DFT results

Q: What does PBE0-D3(BJ)//ωB97X-D3(BJ) give for the GeClI2⁺ + I + 2e⁻ channel in electron ionization of gaseous GeClI3 (remark: not checked against measurements)?
A: The 0 K thermochemical limit for the reaction is 10.23 eV.

Q: What does CCSD(T)//ωB97X-D3(BJ) give for the gas-phase reaction e + BiO → Bi⁺ + O + 2e (remark: not checked against measurements; an atom's spin-orbit lowering may be too small)?
A: The 0 K thermochemical limit for the reaction is 10.92 eV.

Task: estimate the PBE0-D3(BJ)//ωB97X-D3(BJ) result for the gas-phase dissociative electron attachment e⁻ + BMe(NH2)2 → B(NH2)2⁻ + CH3 (remark: not checked against measurements).
Answer: 0 K thermochemical limit for the reaction 4.44 eV

Task: estimate the CCSD(T)//ωB97X-D3(BJ) result for the gas-phase dissociative electron attachment e⁻ + PO2Cl → PO2 + Cl⁻ (remark: not checked against measurements).
Answer: 0 K thermochemical limit for the reaction -0.09 eV